Calculated properties

monoclinic HfO₂ [#14], Ta_Hf–La_Hf complex, in its lowest form at each charge / DFT-HSE06 (remark: the supercell may bias an open shell's anisotropy; not checked against measurements) / (0/-1) charge transition level above the VBM at -1.5% hydrostatic volume change: 4.810 eV / (0/-1) charge transition level above the VBM at +1.5% hydrostatic volume change: 4.739 eV / thermodynamic transition level ε(0/-1) relative to the valence band maximum under -2% biaxial strain in the (001) plane: 4.946 eV / thermodynamic transition level ε(0/-1) relative to the valence band maximum under +2% biaxial strain in the (001) plane: 4.662 eV / Fermi level above EV at which the stable charge state changes between 0 and -1, at -1% strain under uniaxial stress along [100]: 4.815 eV / Fermi level above EV at which the stable charge state changes between 0 and -1, at +1% strain under uniaxial stress along [100]: 4.717 eV
monoclinic Ga₂O₃, Ca_Ga–Be_Ga complex, in its lowest form at each charge / DFT-HSE06 (remark: the supercell may bias an open shell's anisotropy; not checked against measurements) / (0/-1) charge transition level above the VBM at -1.5% hydrostatic volume change: 1.530 eV / (0/-1) charge transition level above the VBM at +1.5% hydrostatic volume change: 1.623 eV / thermodynamic transition level ε(0/-1) relative to the valence band maximum under -2% biaxial strain in the (001) plane: 1.429 eV / thermodynamic transition level ε(0/-1) relative to the valence band maximum under +2% biaxial strain in the (001) plane: 1.658 eV / Fermi level above EV at which the stable charge state changes between 0 and -1, at -1% strain under uniaxial stress along [100]: 1.536 eV / Fermi level above EV at which the stable charge state changes between 0 and -1, at +1% strain under uniaxial stress along [100]: 1.617 eV
HfZrO4 [Pc], Al on Hf's site next to W on Hf's site, an ordered alloy, in its lowest form at each charge / DFT-HSE06 (remark: the supercell may bias an open shell's anisotropy; not checked against measurements) / (+1/0) charge transition level above the VBM at -1.5% hydrostatic volume change: 3.367 eV / (+1/0) charge transition level above the VBM at +1.5% hydrostatic volume change: 3.363 eV / thermodynamic transition level ε(+1/0) relative to the valence band maximum under -2% biaxial strain in the (001) plane: 3.351 eV / Fermi level above EV at which the stable charge state changes between +1 and 0, at -1% strain under uniaxial stress along [100]: 3.313 eV / Fermi level above EV at which the stable charge state changes between +1 and 0, at +1% strain under uniaxial stress along [100]: 3.405 eV
baddeleyite (O₂Zr), Oᵢ–Ti_Zr complex, in its lowest form at each charge / DFT-HSE06 (remark: not checked against measurements) / (0/-2) charge transition level above the VBM at -1.5% hydrostatic volume change: 2.353 eV / (0/-2) charge transition level above the VBM at +1.5% hydrostatic volume change: 2.443 eV / thermodynamic transition level ε(0/-2) relative to the valence band maximum under -2% biaxial strain in the (001) plane: 2.511 eV / thermodynamic transition level ε(0/-2) relative to the valence band maximum under +2% biaxial strain in the (001) plane: 2.378 eV / Fermi level above EV at which the stable charge state changes between 0 and -2, at -1% strain under uniaxial stress along [100]: 2.366 eV / Fermi level above EV at which the stable charge state changes between 0 and -2, at +1% strain under uniaxial stress along [100]: 2.426 eV
N₂OSi₂ [#36], P_Si–C_N complex, in its lowest form at each charge / DFT-HSE06 (remark: the supercell may bias an open shell's anisotropy; its two charges lie on unlike sites or axes; not checked against measurements) / (+1/0) charge transition level above the VBM at -1.5% hydrostatic volume change: 1.423 eV / (+1/0) charge transition level above the VBM at +1.5% hydrostatic volume change: 1.390 eV / thermodynamic transition level ε(+1/0) relative to the valence band maximum under -2% biaxial strain in the (001) plane: 1.499 eV / thermodynamic transition level ε(+1/0) relative to the valence band maximum under +2% biaxial strain in the (001) plane: 1.388 eV / Fermi level above EV at which the stable charge state changes between +1 and 0, at -1% strain under uniaxial stress along [100]: 1.427 eV / Fermi level above EV at which the stable charge state changes between +1 and 0, at +1% strain under uniaxial stress along [100]: 1.377 eV
alpha-Al₂O₃ [#167], La_Al–Ga_Al complex, in its lowest form at each charge / DFT-HSE06 (remark: the supercell may bias an open shell's anisotropy; its two charges lie on unlike sites or axes; not checked against measurements) / (+1/0) charge transition level above the VBM at -1.5% hydrostatic volume change: 0.832 eV / (+1/0) charge transition level above the VBM at +1.5% hydrostatic volume change: 0.858 eV / thermodynamic transition level ε(+1/0) relative to the valence band maximum under -2% biaxial strain in the (001) plane: 0.881 eV / thermodynamic transition level ε(+1/0) relative to the valence band maximum under +2% biaxial strain in the (001) plane: 0.625 eV / thermodynamic transition level (+1/0) relative to the valence band maximum, uniaxial stress along [100] giving -1% strain, energetically preferred orientation: 0.876 eV / thermodynamic transition level (+1/0) relative to the valence band maximum, uniaxial stress along [100] giving +1% strain, energetically preferred orientation: 0.838 eV
cubic InP [#216], P_In–Cd_In complex, in its lowest form at each charge / DFT-HSE06 / (0/-1) charge transition level above the VBM at -1.5% hydrostatic volume change: 1.294 eV / charge transition level ε(0/-1) relative to the VBM at -2% biaxial strain in the (001) plane, most favorable defect orientation: 1.236 eV / thermodynamic transition level (0/-1) relative to the valence band maximum, uniaxial stress along [110] giving -1% strain, energetically preferred orientation: 1.245 eV / thermodynamic transition level (0/-1) relative to the valence band maximum, uniaxial stress along [110] giving +1% strain, energetically preferred orientation: 1.268 eV
α-quartz O₂Si, Al_Si–Al_Si complex, in its lowest form at each charge / DFT-HSE06 (remark: the supercell may bias an open shell's anisotropy; not checked against measurements) / (+1/0) charge transition level above the VBM at -1.5% hydrostatic volume change: 0.214 eV / (+1/0) charge transition level above the VBM at +1.5% hydrostatic volume change: 0.184 eV / thermodynamic transition level ε(+1/0) relative to the valence band maximum under -2% biaxial strain in the (001) plane: 0.235 eV / thermodynamic transition level ε(+1/0) relative to the valence band maximum under +2% biaxial strain in the (001) plane: 0.185 eV / thermodynamic transition level (+1/0) relative to the valence band maximum, uniaxial stress along [100] giving -1% strain, energetically preferred orientation: 0.204 eV / thermodynamic transition level (+1/0) relative to the valence band maximum, uniaxial stress along [100] giving +1% strain, energetically preferred orientation: 0.180 eV